Calculated properties

TiGeSe3 (space group P-1); hybrid DFT (HSE06); calculated band gap energy Eg of the free-standing monolayer: 1.55 eV